crystal & symmetry & system & functional & remark & result & experiment \\
\hline
La4Ni3Pb4 & R3 & - & PBEsol+DMFT & - & largest long-lived d-shell local moment in the paramagnetic state 0.070 Bohr magnetons; highest instantaneous on-site magnetic moment of the d electrons 1.010 Bohr magnetons & - \\
PtLaI & - & isolated sheet & PBEsol & - & computed largest energy gap near the Fermi level 1.189 eV; computed energy gap between occupied and unoccupied states 1.189 eV & - \\
In7GaSe8 & P3m1 & neutral In-on-Se antisite (site 7 of 8), 48-atom cell, from the pure elements & MACE-MPA-0+D3(BJ) (machine-learned potential) & - & formation enthalpy 2.0 eV & - \\
CaTaAs2 & R-3m & Ba substituting for Ca, 1 in 7 & PBEsol & - & density of states N(E) averaged over approximately E_F ± 0.4 eV 0.420 states/eV per atom & - \\
Ga3NiIr2Ti3 & P-62m, hexagonal & (10-10) facet, slab thickness = 18.4 Å & PBEsol & - & density of states N(E) averaged over approximately E_F ± 0.2 eV 0.641 states/eV per atom & - \\
AgPt2Sc & I4/mmm, tetragonal & substitutional Cu on the Ag site, on 1 of 8 sublattice sites & HSE06 & - & density of states N(E) averaged over approximately E_F ± 0.4 eV 0.271 states/eV per atom & - \\
SnMgSi2O6 & - & neutral vacant O site (next to 1 Mg and 2 Si) in a sheet, simulation box of 30 atoms & r2SCAN & doubtful & ionization energy 3.3 eV & - \\
Al2CS & I-42d, tetragonal & - & PBEsol & - & enthalpy of formation -0.6 eV/atom & - \\
In3Pt2RhLa3 & P31m, trigonal & substitutional Pb on the In site, on 1 of 9 sublattice sites & mBEEF & - & density of states N(E) averaged over approximately E_F ± 0.4 eV 0.653 states/eV per atom & - \\
Al12W & Im-3, cubic & substitutional Ti on the Al site, 8.33% Ti doping & PBEsol & - & density of states N(E) averaged over approximately E_F ± 0.4 eV 0.503 states/eV per atom & - \\
AlGa7As7Sb & R3m, rhombohedral & - & HSE06 & - & computed largest energy gap near the Fermi level 0.525 eV; computed energy gap between occupied and unoccupied states 0.525 eV & - \\
Tl2TcCl6 & Fm-3m & neutral Tc-on-Tl antisite, 36-atom cell & MS-PBEl & doubtful: the average over energy may be far from the value at the Fermi level itself, and can even change the other way & density of states N(E) averaged over approximately E_F ± 0.4 eV 0.908 states/eV per atom & - \\
1T-niobium(IV) selenide & P-3m1, trigonal & substitutional vanadium on the Nb site, on 1 of 9 sublattice sites & optB88-vdW & - & density of states N(E) averaged over approximately E_F ± 0.4 eV 0.524 states/eV per atom; spin polarisation in the vicinity of the Fermi level -0.91 %; largest local magnetic moment (spin contribution) 1.428 Bohr magnetons & - \\
Zr6PdBi2 & P31m & Sn substituting for Bi, 1 in 6 & HSE06 & doubtful: it includes the strain energy of another functional's geometry & ΔE_sub -0.3 eV & - \\
AgAl5 & P-3m1 & Ni substituting for Al (site 1 of 3), 1 in 20 & LDA & doubtful & density of states N(E) averaged over approximately E_F ± 0.4 eV 0.312 states/eV per atom & - \\
InHf6N & R-3, rhombohedral & substitutional As on the N site, on 1 of 4 sublattice sites & PET-MAD-S 1.6 (machine-learned potential) & - & ΔE_sub 4.0 eV & - \\
PtTi & P4/mmm, tetragonal & (110) facet, slab thickness = 13.8 Å & r2SCAN & - & density of states N(E) averaged over approximately E_F ± 0.2 eV 1.179 states/eV per atom & - \\
RuCoSrGe2 & I-4m2, tetragonal & - & PET-OMat-S (machine-learned potential) & - & enthalpy of formation -0.4 eV/atom & - \\
LaAlGe2 & Cmcm & (001) surface, 4.7 Å film & BEEF-vdW & - & computed bandgap energy 0.0 eV & - \\
VY2O5 & C2/c, monoclinic & substitutional Ca on the vanadium site, on 1 of 4 sublattice sites & HSE06 & doubtful & computed largest energy gap near the Fermi level 2.292 eV & - \\
RhMo2V3 & P4/mmm, tetragonal & (110) facet, slab thickness = 8.6 Å & r2SCAN & - & E_vac − E_F 4.7 eV & - \\
NbW3S7Se & P3m1 & Sb substituting for S (site 6 of 7), 1 in 21 & LDA & - & density of states N(E) averaged over approximately E_F ± 0.4 eV 0.351 states/eV per atom & - \\
IrSiTe & P2_1/c, monoclinic & (010) facet, slab thickness = 9.4 Å & LDA & - & EA 5.0 eV & - \\
MgSnN2 & Pna21 & - & HSE06 & - & mean atomic volume 14 A^3/atom & - \\
scheelite-type RbO4I & - & (001) facet, slab thickness = 6.5 Å & HSEsol & - & ionization energy 9.0 eV & - \\
Ge2SbTe4 & P-1, triclinic & substitutional Cl on the Te site (5-fold site), on 1 of 20 sublattice sites & AM05 & doubtful: it includes the strain energy of another functional's geometry & ΔE_sub -1.0 eV & - \\
Ir2Cu2Ag2Ni & Cm, monoclinic & - & MACE-MPA-0 (machine-learned potential) & - & enthalpy of formation 0.3 eV/atom & - \\
Na6Rb3Sb2AsO12 & I222, orthorhombic & - & MACE-MPA-0 (machine-learned potential) & - & G_H 17.56 GPa; VRH-averaged elastic modulus E 45.39 GPa; maximum zone-centre phonon frequency ω_max of the modelled cell 752.2 cm⁻¹; E_mix (ref. RbNa2SbO4 and RbNa2AsO4, both I-42m) 2.437 meV per atom; VRH Poisson's ratio 0.292; longitudinal wave velocity of the polycrystalline aggregate 4.091 km/s & - \\
La2PdGa & P4/mmm & (110) surface, 5.1 Å film & PET-OMat-S (machine-learned potential) & - & E_surf 0.6 J/m^2 & - \\
PtPdTe3Se & P3m1 & - & rVV10 & - & mean atomic volume 25 A^3/atom & - \\
Pt2HfScSr & - & thin (100)-oriented layer, ~9 Å thick, outermost Pt replaced by Au & PBEsol & - & average nearest-neighbour interatomic distance 2.767 Å; out-of-plane distance between the outermost atoms 6.872 Å; distance from a substituted site to the nearest host atom in the film 2.648 Å & - \\
lithium chloride & P6_3/mmc, hexagonal & - & HSE12s & - & computed bandgap energy 7.9 eV & LiCl (Fm-3m): band gap 9.5 eV (approximate, exciton absorption not clearly separated, optical absorption) \\